Relaxed structures from a DFT study of B on Si's site next to Ti on Hf's site in HfSiO4 (I41/amd)

They can include metastable forms, forms that only their symmetry keeps from distorting, and reference structures, such as a clean host or a free molecule. Many lattices were held, and may come from another functional. Learned potentials proposed many of the starting structures, and made any amorphous part.

A supercell with the defect (1 B, 15 Hf, 64 O, 15 Si and 1 Ti atoms, charge -1), relaxed in r2SCAN:
96
Lattice="-6.5812 -6.5812 -5.9708 -6.5812 6.5812 5.9708 -6.5812 6.5812 -5.9708" pbc="T T T"
O -13.162 0.431 -10.779
Si -13.158 1.646 -9.701
O -14.361 1.646 -8.62
O -11.943 1.646 -8.625
Hf -9.872 1.646 -8.212
O -9.872 -2.914 -7.783
O -9.872 -0.458 -7.796
O -16.453 3.719 -7.83
O -9.872 3.749 -7.796
O -13.157 3.72 -7.123
Si -9.872 -1.676 -6.723
Hf -13.189 1.646 -6.699
Si -16.453 4.935 -6.741
Si -9.872 4.967 -6.723
O -11.093 1.645 -6.292
O -8.651 1.646 -6.292
O -17.673 4.949 -5.666
O -15.234 4.949 -5.666
O -11.09 -1.651 -5.644
O -8.655 -1.651 -5.644
O -11.09 4.942 -5.644
O -8.655 4.943 -5.644
Hf -6.575 -1.64 -5.22
Si -9.872 1.646 -5.216
Hf -13.169 4.932 -5.22
Hf -6.575 4.932 -5.22
O -6.581 -3.721 -4.809
O -13.223 0.434 -4.774
O -6.52 0.434 -4.774
O -13.223 2.858 -4.774
O -6.52 2.857 -4.774
O -13.163 7.012 -4.808
O -16.453 7.009 -4.15
O -9.872 7.084 -4.229
O -9.873 0.423 -4.144
O -9.872 2.868 -4.144
Hf -9.872 -1.717 -3.767
Hf -9.872 5.008 -3.767
Si -13.257 1.646 -3.681
Si -6.487 1.646 -3.68
Hf -16.453 4.89 -3.749
Si -13.168 8.227 -3.73
O -7.791 -1.655 -3.317
O -5.365 -1.655 -3.316
O -14.379 4.946 -3.316
O -11.953 4.946 -3.317
O -7.791 4.946 -3.317
O -5.365 4.946 -3.315
O -14.383 8.227 -2.654
O -14.466 1.646 -2.564
O -12.008 1.646 -2.636
O -7.736 1.645 -2.636
O -5.278 1.646 -2.563
O -11.964 8.227 -2.649
Hf -9.872 1.646 -2.252
Hf -9.872 8.227 -2.331
Si -6.578 -1.648 -2.236
Si -13.166 4.94 -2.236
Si -6.578 4.94 -2.236
Ti -3.291 1.646 -1.881
O -9.872 6.154 -1.859
O -9.872 -0.433 -1.843
O -3.291 -0.377 -1.812
O -9.872 3.725 -1.843
O -6.565 -0.434 -1.157
O -13.179 3.726 -1.157
O -6.565 3.726 -1.157
O -13.168 6.153 -1.152
O -6.576 6.153 -1.152
O -13.169 10.301 -1.152
Si -9.872 4.938 -0.77
Hf -13.216 1.646 -0.72
Hf -6.528 1.646 -0.72
Hf -13.136 8.227 -0.728
O -11.084 8.227 -0.354
O -8.66 8.227 -0.354
O -11.093 1.646 -0.341
O -8.651 1.646 -0.341
O -4.407 1.645 -0.235
O -2.174 1.646 -0.235
O -11.091 4.924 0.305
O -8.653 4.924 0.305
Si -9.872 1.646 0.739
Si -9.872 8.227 0.748
B -3.291 1.646 0.801
Hf -6.588 4.941 0.751
O -6.582 2.86 1.162
O -3.291 2.789 1.742
O -9.872 6.969 1.75
O -9.872 2.864 1.82
O -9.872 9.485 1.75
Hf -9.872 4.983 2.222
O -7.798 4.926 2.655
O -5.372 4.926 2.654
Si -6.585 4.933 3.735
O -6.598 6.147 4.814

A supercell with the defect (1 B, 15 Hf, 64 O, 15 Si and 1 Ti atoms, charge -1), relaxed in HSE06:
96
Lattice="-6.5812 -6.5812 -5.9708 -6.5812 6.5812 5.9708 -6.5812 6.5812 -5.9708" pbc="T T T"
O -13.159 0.434 -10.783
Si -13.156 1.645 -9.702
O -14.358 1.646 -8.621
O -11.944 1.645 -8.624
Hf -9.872 1.646 -8.214
O -9.872 -2.921 -7.777
O -9.872 -0.464 -7.799
O -16.453 3.725 -7.833
O -9.871 3.755 -7.799
O -13.156 3.723 -7.121
Si -9.872 -1.678 -6.723
Hf -13.191 1.646 -6.7
Si -16.453 4.939 -6.743
Si -9.872 4.968 -6.723
O -11.09 1.646 -6.296
O -8.654 1.646 -6.296
O -17.671 4.956 -5.668
O -15.235 4.956 -5.668
O -11.086 -1.653 -5.641
O -8.658 -1.653 -5.641
O -11.086 4.944 -5.641
O -8.657 4.944 -5.641
Hf -6.574 -1.64 -5.221
Si -9.872 1.646 -5.22
Hf -13.17 4.931 -5.221
Hf -6.574 4.931 -5.221
O -6.578 -3.724 -4.813
O -13.227 0.437 -4.775
O -6.518 0.437 -4.775
O -13.226 2.854 -4.775
O -6.518 2.854 -4.775
O -13.166 7.015 -4.813
O -9.872 7.087 -4.219
O -9.872 0.428 -4.144
O -9.872 2.865 -4.144
O -16.453 7.012 -4.15
Hf -9.872 -1.715 -3.767
Hf -16.453 4.883 -3.756
Hf -9.872 5.007 -3.767
Si -13.262 1.645 -3.677
Si -6.482 1.646 -3.678
Si -13.169 8.227 -3.732
O -7.787 -1.655 -3.32
O -5.366 -1.652 -3.319
O -14.378 4.944 -3.319
O -11.957 4.947 -3.32
O -7.787 4.947 -3.32
O -5.366 4.944 -3.319
O -14.381 8.226 -2.654
O -11.968 8.226 -2.65
O -14.462 1.645 -2.553
O -12.011 1.645 -2.635
O -7.734 1.646 -2.635
O -5.282 1.645 -2.553
Hf -9.872 1.646 -2.257
Hf -9.872 8.227 -2.329
Si -6.576 -1.648 -2.237
Si -13.168 4.94 -2.237
Si -6.576 4.94 -2.237
O -9.872 6.147 -1.862
O -9.872 -0.433 -1.849
O -3.29 -0.37 -1.807
Ti -3.29 1.645 -1.816
O -9.872 3.725 -1.849
O -6.565 -0.437 -1.156
O -13.18 3.729 -1.156
O -6.565 3.729 -1.156
O -13.17 6.15 -1.15
O -6.574 6.15 -1.15
O -13.17 10.304 -1.151
Si -9.872 4.933 -0.772
Hf -13.204 1.646 -0.722
Hf -6.54 1.646 -0.723
Hf -13.134 8.227 -0.729
O -11.082 8.228 -0.365
O -8.662 8.228 -0.365
O -11.089 1.646 -0.345
O -8.655 1.646 -0.345
O -4.401 1.645 -0.224
O -2.181 1.645 -0.223
O -11.09 4.916 0.303
O -8.654 4.916 0.303
Si -9.872 1.646 0.739
Si -9.872 8.228 0.74
B -3.291 1.645 0.821
Hf -6.589 4.941 0.75
O -6.585 2.857 1.158
O -9.872 6.959 1.723
O -9.872 9.496 1.723
O -3.291 2.785 1.752
O -9.872 2.861 1.821
Hf -9.872 4.99 2.215
O -7.797 4.929 2.652
O -5.376 4.927 2.651
Si -6.587 4.934 3.734
O -6.599 6.144 4.815

A supercell with the defect (1 B, 15 Hf, 64 O, 15 Si and 1 Ti atoms, charge -1), relaxed in PBEsol:
96
Lattice="-6.5812 -6.5812 -5.9708 -6.5812 6.5812 5.9708 -6.5812 6.5812 -5.9708" pbc="T T T"
O -13.161 0.428 -10.787
Si -13.157 1.645 -9.699
O -14.363 1.646 -8.61
O -11.94 1.645 -8.613
Hf -9.872 1.646 -8.21
O -9.873 -2.914 -7.793
O -9.872 -0.454 -7.805
O -16.453 3.714 -7.841
O -9.872 3.745 -7.805
O -13.157 3.718 -7.113
Si -9.872 -1.676 -6.723
Hf -13.189 1.646 -6.698
Si -16.453 4.932 -6.741
Si -9.872 4.967 -6.723
O -11.095 1.646 -6.3
O -8.649 1.646 -6.3
O -17.674 4.943 -5.655
O -15.233 4.943 -5.655
O -11.093 -1.648 -5.635
O -8.652 -1.648 -5.635
O -11.092 4.94 -5.636
O -8.652 4.94 -5.636
Hf -6.576 -1.64 -5.22
Si -9.872 1.646 -5.214
Hf -13.169 4.931 -5.22
Hf -6.575 4.931 -5.22
O -6.58 -3.718 -4.816
O -13.223 0.432 -4.783
O -6.522 0.432 -4.784
O -13.222 2.859 -4.783
O -6.522 2.859 -4.783
O -13.164 7.01 -4.816
O -9.872 7.084 -4.231
O -9.872 0.42 -4.132
O -9.872 2.872 -4.133
O -16.453 7.007 -4.141
Hf -9.872 -1.72 -3.769
Hf -9.872 5.012 -3.769
Si -13.259 1.645 -3.68
Si -6.486 1.646 -3.68
Hf -16.453 4.894 -3.746
Si -13.168 8.227 -3.729
O -7.794 -1.654 -3.326
O -5.363 -1.655 -3.324
O -14.381 4.947 -3.325
O -11.95 4.946 -3.327
O -7.794 4.946 -3.327
O -5.363 4.947 -3.325
O -14.474 1.645 -2.557
O -12.009 1.645 -2.624
O -7.737 1.646 -2.625
O -5.271 1.645 -2.558
O -14.385 8.227 -2.643
O -11.962 8.226 -2.639
Hf -9.872 1.646 -2.251
Hf -9.872 8.227 -2.336
Si -6.579 -1.648 -2.235
Si -13.166 4.939 -2.235
Si -6.579 4.939 -2.235
O -9.873 -0.433 -1.852
Ti -3.291 1.646 -1.911
O -9.872 3.725 -1.852
O -9.872 6.16 -1.87
O -3.291 -0.376 -1.823
O -6.565 -0.432 -1.147
O -13.18 3.723 -1.147
O -6.564 3.723 -1.147
O -13.168 6.154 -1.142
O -6.577 6.155 -1.142
O -13.168 10.299 -1.143
Si -9.872 4.941 -0.77
Hf -13.224 1.646 -0.717
Hf -6.521 1.646 -0.717
Hf -13.137 8.227 -0.727
O -11.097 1.646 -0.35
O -8.647 1.646 -0.35
O -11.085 8.228 -0.36
O -8.659 8.228 -0.36
O -4.406 1.646 -0.245
O -2.176 1.646 -0.245
O -11.093 4.929 0.316
O -8.652 4.929 0.316
Si -9.872 1.646 0.738
B -3.291 1.646 0.787
Hf -6.588 4.941 0.751
Si -9.872 8.227 0.751
O -6.583 2.863 1.155
O -3.291 2.789 1.74
O -9.872 2.866 1.83
O -9.872 6.973 1.774
O -9.872 9.481 1.775
Hf -9.872 4.979 2.225
O -7.8 4.926 2.646
O -5.369 4.927 2.644
Si -6.585 4.934 3.735
O -6.599 6.149 4.824

A supercell with the defect (1 B, 15 Hf, 64 O, 15 Si and 1 Ti atoms, charge -1), relaxed in RPBE:
96
Lattice="-6.5812 -6.5812 -5.9708 -6.5812 6.5812 5.9708 -6.5812 6.5812 -5.9708" pbc="T T T"
O -13.163 0.425 -10.776
Si -13.157 1.645 -9.699
O -14.367 1.645 -8.619
O -11.937 1.645 -8.623
Hf -9.872 1.646 -8.209
O -9.872 -2.916 -7.785
O -9.872 -0.449 -7.795
O -16.453 3.709 -7.83
O -9.871 3.741 -7.795
O -13.158 3.714 -7.123
Si -9.872 -1.675 -6.723
Hf -13.188 1.646 -6.697
Si -16.453 4.931 -6.741
Si -9.872 4.967 -6.724
O -11.099 1.646 -6.289
O -8.646 1.646 -6.289
O -17.677 4.94 -5.663
O -15.23 4.94 -5.663
O -11.096 -1.646 -5.646
O -8.648 -1.647 -5.646
O -11.096 4.939 -5.646
O -8.648 4.939 -5.646
Hf -6.576 -1.64 -5.219
Si -9.872 1.646 -5.212
Hf -13.168 4.931 -5.219
Hf -6.576 4.931 -5.219
O -6.582 -3.715 -4.805
O -13.221 0.428 -4.773
O -6.524 0.428 -4.773
O -13.22 2.863 -4.773
O -6.524 2.863 -4.773
O -13.162 7.006 -4.806
O -16.453 7.003 -4.152
O -9.872 7.08 -4.241
O -9.872 0.416 -4.141
O -9.872 2.876 -4.142
Hf -9.872 -1.721 -3.769
Hf -9.872 5.013 -3.769
Si -13.255 1.645 -3.681
Si -6.489 1.645 -3.681
Hf -16.453 4.894 -3.744
Si -13.168 8.227 -3.728
O -7.798 -1.653 -3.316
O -5.36 -1.657 -3.314
O -14.384 4.949 -3.314
O -11.946 4.945 -3.316
O -7.798 4.945 -3.316
O -5.36 4.949 -3.314
O -14.389 8.227 -2.652
O -14.477 1.645 -2.573
O -12.002 1.645 -2.635
O -7.742 1.645 -2.635
O -5.267 1.645 -2.573
O -11.959 8.226 -2.648
Hf -9.872 8.227 -2.338
Si -6.579 -1.648 -2.235
Hf -9.872 1.646 -2.249
Si -13.165 4.939 -2.235
Si -6.579 4.939 -2.235
Ti -3.291 1.646 -1.929
O -9.872 6.164 -1.859
O -9.872 -0.43 -1.84
O -3.29 -0.374 -1.815
O -9.872 3.721 -1.841
O -6.566 -0.428 -1.157
O -13.18 3.719 -1.158
O -6.565 3.719 -1.158
O -13.168 6.158 -1.152
O -6.577 6.158 -1.152
O -13.168 10.295 -1.152
Si -9.872 4.941 -0.77
Hf -13.228 1.646 -0.717
Hf -6.517 1.646 -0.718
Hf -13.137 8.227 -0.726
O -11.102 1.646 -0.339
O -8.642 1.646 -0.339
O -11.088 8.228 -0.346
O -8.656 8.228 -0.346
O -4.411 1.646 -0.243
O -2.171 1.646 -0.242
O -11.096 4.932 0.307
O -8.648 4.932 0.307
Si -9.872 1.646 0.737
B -3.291 1.646 0.78
Hf -6.587 4.941 0.752
Si -9.872 8.227 0.756
O -6.581 2.867 1.165
O -3.291 2.793 1.729
O -9.872 2.87 1.82
O -9.872 6.976 1.778
O -9.872 9.477 1.78
Hf -9.872 4.978 2.226
O -7.803 4.924 2.657
O -5.365 4.929 2.655
Si -6.584 4.933 3.736
O -6.598 6.153 4.814
